DFT results

With ωB97M-V//ωB97X-D3(BJ), we obtain for gaseous RuF3(NH2)⁻ (anion of: amidotrifluororuthenium) a spin multiplicity of the ground state of 4.
With r2SCAN+rVV10, we obtain for single Ir atom on freestanding pristine monolayer HfS2 in the 1T phase (in its adsorbed configuration) an Ir Bader charge of -0.12 e, a Hirshfeld spin moment of Ir of 0.56 μB, a net spin moment of 1 μB, a closest Ir–S distance of 2.27 Å and a closest Ir–Hf distance of 2.79 Å.
Calculations on an In atom (bonded to 1 H at 1.76 Å, 1 O at 2.24 Å and 2 As at 2.57 to 2.63 Å; 1.0 Å into the InAs from the interface) in a stack of In-terminated InAs(001)/HfO2 heterostructure with r2SCAN ΔSCF on HSE06 geometries (remark: atoms' shifts narrowly missed their lab check; one small model of the interface) yield an In 3d chemical shift from the average binding energy in the bulk-like region of the InAs of -0.06 eV.
With r2SCAN+rVV10, we obtain for the reaction SiMe(NMe2)3 → SiC7H21N3(H)* (in which the surface's O-H bond parts, with what it took from the surface in brackets; SiMe(NMe2)3 = tris(dimethylamino)(methyl)silane) on amorphous SiO2 with 4.1 OH per nm² (1.45 nm² cell) (remark: this method missed its lab check on barriers; one patch of a glass that a learned potential made; the reference surface relaxed to a lower form; the slab has a lower form) a transition-state level, with the zero of energy at the separated reactants of -0.99 eV.
With HSE06 on r2SCAN geometries, we obtain for an O atom (bonded to 1 Ga and 2 Zn; 3.15 Å from the defect) at interstitial H (charge -1; as a hydroxyl; nearest metals Zn at 2.4 Å, Zn at 2.5 Å, Zn at 2.6 Å, In at 3.1 Å and Ga at 3.3 Å) in low-density a-InGaZnO4 model with ρ = 5.24 g·cm⁻³ (remark: such values missed their lab check; a learned potential made the glass; metals trap two of the electrons, and in HSE06 such forms are almost never as stable as charge +1; includes a lasting rearrangement of the glass; the sign means little, as η is near 1) a ¹⁷O C_Q of 4.26 MHz.
With RPBE//r2SCAN+rVV10, we obtain for initially clean Cu(100) after adsorption of 11.8 O atoms per nm² (1.01 nm² supercell) (remark: a rebuilt layer, which a real surface needn't reach; r2SCAN+rVV10 missed its lab check on level shifts) a work function of 4.76 eV and a ΔWF vs. unmodified surface of 0.42 eV.
Calculations on the gas-phase dissociative electron attachment e⁻ + Ta(OEt)3 → Ta(OEt)2 + OEt⁻ with ωB97M-V//ωB97X-D3(BJ) (remark: not checked against measurements; a ground state's spin is unsure) yield a thermochemical threshold at 0 K of 3.17 eV.
With rev-vdW-DF2 on r2SCAN+rVV10 geometries, we obtain for the reaction Al-O + H2S → Al-SH + H-O of one molecule with one Al-O bond in a-Al2O3 (at the bond with the most stable TS found) (remark: barely checked against measurements; a learned potential made the glass; probably about 0.2 eV too low, to judge by coupled cluster on molecules; the search is unsure in glasses with a metal; the molecule may have easier ways to react; the attacked bond doesn't fully break; a higher saddle may lie on the way) an energy barrier relative to the most stable pre-reaction complex at the bond of 0.33 eV.
With one-shot HSE06 on r2SCAN+rVV10 orbitals and geometries, we obtain for a (-201)-oriented freestanding β-Ga2O3 (C2/m) film 2 cation layers thick (hkl relative to a 12.2 Å × 3.0 Å × 5.8 Å cell, unpassivated) (remark: not checked against measurements; the film left that phase as it relaxed, and what it became depends on the search; the k-mesh can miss a band edge) an ionization energy of the surface with the higher vacuum level of 9.15 eV, an ionisation energy on the lower-vacuum-level side of 7.88 eV, an electron affinity (E_vac − EC), higher-E_vac face of 5.31 eV, an EA (lower-vacuum-level face) of 4.05 eV and a calculated band gap Eg (counting any surface states) of 3.83 eV.
Calculations on NH2 on the 2×1 reconstructed Ge(100) surface terminated by one Cl per dimer atom (non-dissociative adsorption, θ = 0.78 nm⁻²) with rev-vdW-DF2//r2SCAN+rVV10 (remark: not checked against measurements; at best metastable, as a reacted form is lower in r2SCAN+rVV10; a bond of the surface opens) yield an energy of adsorption, negative when adsorption is favorable of -1.73 eV.
With DFT (r2SCAN), we obtain for a Ga atom (bonded to 4 O; to 5 O without the defect; 3.70 Å from the defect) at interstitial H (charge -1; as H on metal; nearest metals In at 1.8 Å, Ga at 2.1 Å, Ga at 3.1 Å, Ga at 3.4 Å and Ga at 3.7 Å) in a-In-Ga-O (cation ratio In:Ga = 1:2) (remark: such values missed their lab check; a learned potential made the glass; usually not the lowest form at this charge) a C_Q(⁷¹Ga) of -22.0 MHz and an asymmetry parameter η of the electric field gradient tensor of 0.88.
Calculations on interstitial Co diffusion in titanium nitride (Fm-3m) with RPBE on r2SCAN geometries (remark: not checked against measurements) yield a migration barrier in all three dimensions of 1.01 eV and a formation energy of the highest transition state for Co migration, referenced to bulk Co of 6.78 eV.
Calculations on CsCl-type RuGa with DFT-PBEsol (remark: not checked against measurements) yield a squared Drude plasma energy of 57.0 eV².
With PBEsol + dilute-defect thermodynamics, we obtain for a vacancy on the Mo sublattice in Mo3Al (Pm-3n) (remark: not checked against measurements) a low-temperature effective formation energy at exact stoichiometry of 3.31 eV.
Calculations on [Si(C4H5O6)(OH)3] (solvent: water) (tetrahedral, singlet, ligand bound by 1 alcohol O, protonated at alcohol O and carboxyl O ×2; ligand, in any protonation state: L-tartrate) with B3LYP-D4/C-PCM with no outer waters yield a highest harmonic vibrational frequency of 3813 cm⁻¹.
Calculations on an isolated neutral As–Br atom pair (lowest electronic state found, head-on collision, vs. center-of-mass energy) with scalar-relativistic ωB97M-V (remark: not checked against measurements) yield a closest-approach distance at 1000 eV of 0.609 Å and a closest-approach distance at 3000 eV of 0.4232 Å.
With r2SCAN-D4//ωB97X-D3(BJ), we obtain for the gas-phase dissociative electron attachment e⁻ + Se(tBu)Cl → SeCl⁻ + tBu (remark: not checked against measurements) a thermochemical threshold at 0 K of -0.05 eV.
Calculations on an interstitial H atom in zinc blende SiGe (atomically ordered alloy, minimum-energy site along the migration pathway) with DFT-PBEsol (remark: not checked against measurements) yield a relaxation volume (charge state +1, electron reservoir at the VBM) of 11.1 Å3 and a relaxation volume in charge state +1 with the Fermi level at the conduction band minimum of 8.0 Å3.
Calculations on SiMe2(NMe2)2 adsorbed on hydroxylated bixbyite Y2O3(111), with 3.1 bridging OH per nm² (non-dissociative adsorption, θ = 0.52 nm⁻²) with r2SCAN+rVV10 yield an adsorbate charge state from Bader charge analysis (net charge, electron gain negative) of -0.05 e and a change in vacuum level on adsorption of -0.34 eV.
With harmonic transition-state theory on rev-vdW-DF2, we obtain for NH2N(a) → NH2(a) + N(a) on the Ni(111) facet (remark: this method missed its lab check on barriers) a log10 kf(200 °C) in s⁻¹ of 3.7, a log10 kf(300 °C) in s⁻¹ of 5.2, a log10 kf(400 °C) in s⁻¹ of 6.3 and a common logarithm of the rate constant of the back reaction in s⁻¹ per site, at 300 °C and unit coverages of -1.4.
With PBE0-D3(BJ)/SMD//B3LYP-D4, we obtain for the aqueous cleavage of the Si-N bond of Si(OH)-NH at a corner of the cage Si4(NH)6, whose other corners bear H (a cluster model of silicon nitride) by water (3 further explicit waters, in pure water, direct path with no adduct) (remark: this method missed its lab check; the change with temperature is unreliable; ωB97M-V's Si-N barriers are far below those from measured etch rates) a per-bond log10 TST rate (rate in s⁻¹) in water alone at T = 80 °C of 3.6 and a per-bond log10 TST rate (rate in s⁻¹) in water alone at T = 160 °C of 3.7.
With LAK on r2SCAN geometries, we obtain for an O atom (bonded to 3 In and 1 Zn; 3.58 Å from the defect) at an O vacancy holding one H (charge -1; as H on metal; the missing O was bonded to 2 In and 2 Zn; nearest metals Ga at 1.6 Å, In at 1.6 Å, Zn at 2.1 Å, Ga at 3.2 Å and Zn at 3.4 Å) in amorphous In-Ga-Zn oxide (In:Ga:Zn = 3:1:1) (remark: such values missed their lab check; a learned potential made the glass; it may ionize in a larger cell; metals trap two of the electrons, and in HSE06 such forms are almost never as stable as charge +1) a ¹⁷O C_Q of 1.90 MHz.
Calculations on B on Al's site in zinc-blende AlAs (F-43m) (with the pure elements as reservoirs) with r2SCAN with HSE06 band edges (remark: not checked against measurements) yield a formation energy ΔEf with the Fermi level at the center of the bandgap of 2.28 eV and a most stable charge state with the Fermi level at midgap of 0.00 e.
With PBE0-D3(BJ), we obtain for gaseous PH2(SiH3) a P-L bond length (L bound through H) of 1.421 Å, a P-L bond length (L bound through Si) of 2.255 Å, an intrinsic atomic orbital charge on the central P of -0.13 e and a Bader partial charge on the P centre of 0.43 e.